Simulation summary

formula & symmetry & case & functional & result \\
\hline
silver cadmium vanadium oxide AgCdVO$_{4}$ & Pnma & - & r2SCAN & theoretical density 5.94 g/cm3; formation energy ΔE$_{cp}$ relative to the most competing phases -21 meV/atom; cohesive energy 4.60 eV per atom \\
Ag$_{2}$AlBSe$_{4}$ & I$\bar{4}$ & - & r2SCAN+rVV10 & theoretical density 5.48 g/cm3; formation energy ΔE$_{cp}$ relative to the most competing phases 33 meV/atom; cohesive energy 3.80 eV per atom \\
calcium osmium oxide Ca$_{4}$Os$_{6}$O$_{19}$ & I23 & - & r2SCAN & theoretical density 7.17 g/cm3; formation energy ΔE$_{cp}$ relative to the most competing phases 15 meV/atom; cohesive energy 5.61 eV per atom \\
Y$_{3}$Pt$_{2}$Zn$_{3}$ intermetallic & Cmcm & - & r2SCAN & theoretical density 8.61 g/cm3; formation energy ΔE$_{cp}$ relative to the most competing phases 51 meV/atom; cohesive energy 4.36 eV per atom; DOS(E$_{F}$) 0.61 per eV per atom \\
barium titanium nitride Ba$_{4}$TiN$_{4}$ & P$\bar{1}$ & - & r2SCAN & theoretical density 5.68 g/cm3; formation energy ΔE$_{cp}$ relative to the most competing phases 44 meV/atom; cohesive energy 4.58 eV per atom \\
MnP-type nickel monogermanide & - & - & PBEsol & theoretical density 8.32 g/cm3; formation energy ΔE$_{cp}$ relative to the most competing phases -36 meV/atom; DOS(E$_{F}$) 0.29 per eV per atom \\
strontium cobalt silicide SrCoSi & P4/nmm & spin polarisation off & r2SCAN & theoretical density 4.23 g/cm3; cohesive energy 4.14 eV per atom; DOS(E$_{F}$) 0.482 per eV per atom \\
Ni$_{5}$Ir$_{4}$ intermetallic & I4/mmm & - & r2SCAN & theoretical density 15.88 g/cm3; formation energy ΔE$_{cp}$ relative to the most competing phases 75 meV/atom; cohesive energy 5.69 eV per atom; DOS(E$_{F}$) 1.27 per eV per atom \\